DFT results

Within PBEsol+DMFT, Cu3Nb2O8 (P-1) (remark: not the ground state) is found to have a largest lasting moment of a d shell in the paramagnet of 0.928 μB and a largest instantaneous moment of a d shell of 0.979 μB.
The (100) surface of Sr2Ti2As2OF2 (I4/mmm) (4.0 Å film) was studied in PBEsol+DMFT, where its largest lasting moment of a d shell in the paramagnet equals 0.699 μB, its largest instantaneous moment of a d shell equals 1.583 μB and its mass enhancement of the quasiparticles equals 1.712.
Within PBEsol+DMFT, Pb substituting for Ti in TiO2-II (Pbcn) (1 in 8) is found to have a largest lasting moment of a d shell in the paramagnet of 0.046 μB and a largest instantaneous moment of a d shell of 1.162 μB.
Se at the Br position (SeBr) in ordered Hf0.5Ti0.5Br3 (P-31m) (16.7% Se doping) was studied in PBEsol+DMFT, where its largest lasting moment of a d shell in the paramagnet equals 0.542 μB and its largest instantaneous moment of a d shell equals 1.461 μB.
Ag2Cr2SiS6 (C2/m) was studied in PBEsol+DMFT (remark: not the ground state), where its largest lasting moment of a d shell in the paramagnet equals 3.095 μB and its largest instantaneous moment of a d shell equals 3.310 μB.
Within PBEsol+DMFT, a neutral Ti-on-Nb antisite (TiNb) (site 1 of 2) in ordered Hf0.5Ti0.5NbO4 (Pmm2) (cell size N_atoms = 24) is found to have a largest lasting moment of a d shell in the paramagnet of 0.154 μB and a largest instantaneous moment of a d shell of 1.413 μB.
Si substituting for Sn in Ti2Sn (P63/mmc) (1 in 12) was studied in PBEsol+DMFT, where its largest lasting moment of a d shell in the paramagnet equals 0.232 μB and its largest instantaneous moment of a d shell equals 1.694 μB.
Be at the Cu position (BeCu) in Ba2CuO3 (Immm) (1 in every 5 substituted) was studied in PBEsol+DMFT (remark: doubtful: the result may have an error that comes from the set-up or the analysis), where its largest lasting moment of a d shell in the paramagnet equals 0.017 μB and its largest instantaneous moment of a d shell equals 0.358 μB.
PtPd4Ni4 (I4/mmm) was studied in PBEsol+DMFT, where its largest lasting moment of a d shell in the paramagnet equals 0.568 μB and its largest instantaneous moment of a d shell equals 1.058 μB.
a Pd5Se(1 0 0) slab (C2/m) (7.7-Å-thick slab) was studied in PBEsol+DMFT, where its largest lasting moment of a d shell in the paramagnet equals 0.094 μB, its largest instantaneous moment of a d shell equals 0.746 μB and its mass enhancement of the quasiparticles equals 1.166.
A neutral vacancy on the La sublattice (VLa) in LaScNiP2 (P63mc) (cell size N_atoms = 30) was studied in PBEsol+DMFT, where its largest lasting moment of a d shell in the paramagnet equals 0.143 μB and its largest instantaneous moment of a d shell equals 1.015 μB.
Within PBEsol+DMFT, P at the Se position (PSe) in Cr2AuSe4 (Fd-3m) (12.5% P doping) is found to have a largest lasting moment of a d shell in the paramagnet of 3.088 μB and a largest instantaneous moment of a d shell of 3.339 μB.
Within PBEsol+DMFT, a Mn3B2(1 0 1) slab (P4/mbm) (5.1-Å-thick slab) is found to have a largest lasting moment of a d shell in the paramagnet of 3.216 μB and a largest instantaneous moment of a d shell of 3.451 μB.
Within PBEsol+DMFT, karelianite (V2O3) is found to have a largest lasting moment of a d shell in the paramagnet of 1.623 μB and a largest instantaneous moment of a d shell of 2.059 μB.
Zn substituting for Mn in Hf2MnFeIr2Al2 (P-4m2) (1 in 4) was studied in PBEsol+DMFT, where its largest lasting moment of a d shell in the paramagnet equals 2.665 μB and its largest instantaneous moment of a d shell equals 3.010 μB.
Within PBEsol+DMFT, ordered Ba0.5Sr0.5FeO3 (P4/mmm) is found to have a largest lasting moment of a d shell in the paramagnet of 3.756 μB and a largest instantaneous moment of a d shell of 3.918 μB.